Simulation summary

According to r²SCAN + T-matrix and Boltzmann transport, a cobalt substitutional on zinc in indium gallium zinc oxide (R3m, rhombohedral) (ordered structural model, uncharged defects at 1 × 10²⁶ m⁻³, 3 unpaired electrons per defect, orientation-averaged) (remark: this method missed its lab check; leaves out scattering by the defect's spin or reorientation; the real, disordered material conducts heat much less well) has a lattice thermal conductivity κ_L at 300 K in the mass-only approximation for defect scattering of 23.9 W/m-K and a phonon thermal conductivity at 300 K with defect-induced force-constant changes but no mass difference of 23.8 W/m-K.
According to PBEsol (partly with r²SCAN force constants) + T-matrix and Boltzmann transport, a strontium substitutional on silicon in beta-silicon nitride (orientationally averaged, 1×10²⁰ cm⁻³ defects in the -2 charge state, Sr displaced on relaxation into an interstitial–vacancy-like pair, without phonon–carrier scattering) (remark: the same calculation in r2SCAN missed its lab check on dopants that give free carriers; the defect's scattering is probably a little low; this method makes the pure crystal's conductivity far too high) has a lattice thermal conductivity κ_L at 300 K for a boundary mean free path of 20 nm of 14.1 W/m-K, a lattice thermal conductivity κ_L at 300 K for a boundary mean free path of 100 nm of 23.9 W/m-K and a lattice thermal conductivity κ_L at 300 K for a boundary mean free path of 1000 nm of 35.9 W/m-K.
At the HSE06 (partly with r²SCAN force constants) + T-matrix and Boltzmann transport level, a tin substitutional on carbon in 3C-silicon carbide (net charge: +2, unpaired electrons: 2, free-carrier scattering omitted) (remark: the same calculation in r2SCAN missed its lab check on dopants that give free carriers; the defect's scattering is probably a little low; leaves out scattering by the defect's spin or reorientation; may not be converged in the phonon mesh; rough, as its electronic state depends on the k-points) shows a lattice thermal conductivity at 300 K for a defect concentration of 1 × 10¹⁷ cm⁻³ of 536 W/m-K, a phonon thermal conductivity at 300 K and a defect density of 1 × 10¹⁸ cm⁻³ of 499 W/m-K, a phonon contribution to the thermal conductivity at 300 K with 1 × 10¹⁹ defects per cm³ of 358 W/m-K and a 300 K lattice thermal conductivity at a defect density of 1E20 cm-3 of 152 W/m-K.
According to HSE06 (partly with r²SCAN force constants) + T-matrix and Boltzmann transport, a chlorine interstitial in cubic boron arsenide (F-43m, cubic) (q = +1, without phonon-carrier scattering) (remark: the same calculation in r2SCAN missed its lab check on dopants that give free carriers; from a small supercell, whose images affect the defect strongly; rough, as an atom is too loosely held to be harmonic) has a lattice thermal conductivity at 300 K for a defect concentration of 1 × 10¹⁷ cm⁻³ of 1590 W/m-K, a phonon thermal conductivity at 300 K and a defect density of 1 × 10¹⁸ cm⁻³ of 1330 W/m-K, a phonon contribution to the thermal conductivity at 300 K with 1 × 10¹⁹ defects per cm³ of 584 W/m-K, a 300 K lattice thermal conductivity at a defect density of 1E20 cm-3 of 157 W/m-K and a 300 K lattice thermal conductivity at a defect density of 1E21 cm-3 of 55.9 W/m-K.
According to HSE06 (partly with r²SCAN force constants) + T-matrix and Boltzmann transport, an arsenic substitutional on oxygen in rutile stannic oxide (orientationally averaged, 1×10²⁰ cm⁻³ defects in the +3 charge state, As displaced on relaxation into an interstitial–vacancy-like pair, without phonon–carrier scattering) (remark: the same calculation in r2SCAN missed its lab check on dopants that give free carriers; the defect's scattering is probably a little low) has a phonon thermal conductivity at 300 K with defect-induced force-constant changes but no mass difference of 22.9 W/m-K.
According to r²SCAN + T-matrix and Boltzmann transport, a palladium substitutional on magnesium in magnesia (Fm-3m, cubic) (N_defect = 1e20 cm^-3, charge state +2, free-carrier scattering omitted) (remark: this method missed its lab check on dopants that give free carriers) has a lattice thermal conductivity κ_L at 300 K in the mass-only approximation for defect scattering of 44.0 W/m-K.
At the HSE06 (partly with r²SCAN force constants) + T-matrix and Boltzmann transport level, a sulfur substitutional on germanium in zincblende GeSi (ordered structure, neutral charge state) (remark: the same calculation in r2SCAN missed its lab check; rough, as its electronic state depends on the k-points; the real, disordered material conducts heat much less well; rough, as a distortion around the defect is nearly unstable; the force constants are rough) shows a lattice thermal conductivity at 300 K for a defect concentration of 1 × 10¹⁷ cm⁻³ of 128 W/m-K, a phonon thermal conductivity at 300 K and a defect density of 1 × 10¹⁸ cm⁻³ of 105 W/m-K, a phonon contribution to the thermal conductivity at 300 K with 1 × 10¹⁹ defects per cm³ of 63.4 W/m-K and a 300 K lattice thermal conductivity at a defect density of 1E20 cm-3 of 24.1 W/m-K.
At the PBEsol (partly with r²SCAN force constants) + T-matrix and Boltzmann transport level, a selenium substitutional on oxygen in bixbyite indium(III) oxide (Ia-3, cubic) (1×10²⁰ cm⁻³ defects in the +4 charge state, Se displaced on relaxation into an interstitial–vacancy-like pair, without phonon–carrier scattering) (remark: the same calculation in r2SCAN missed its lab check on dopants that give free carriers; the defect's scattering is probably a little low) shows a phonon thermal conductivity at 300 K with defect-induced force-constant changes but no mass difference of 7.25 W/m-K.
At the PBEsol (partly with r²SCAN force constants) + T-matrix and Boltzmann transport level, a selenium substitutional on oxygen in beta-gallium(III) oxide (threefold O site, two Ga_oct neighbors, charge +2, off-center Se, free-carrier scattering neglected, 1e20 cm⁻³ defects, directional average) (remark: the same calculation in r2SCAN missed its lab check on dopants that give free carriers; the defect's scattering is probably a little low) shows a lattice thermal conductivity κ_L at 300 K for a boundary mean free path of 20 nm of 4.60 W/m-K, a lattice thermal conductivity κ_L at 300 K for a boundary mean free path of 100 nm of 6.73 W/m-K and a lattice thermal conductivity κ_L at 300 K for a boundary mean free path of 1000 nm of 9.63 W/m-K.